formula  symmetry  method  softest optical mode frequency at q = 0 (negative if unstable) [1/cm]
Mg$_5$Au$_4$Ge  P4/mmm  MACE-MPA-0 (machine-learned potential)  32.49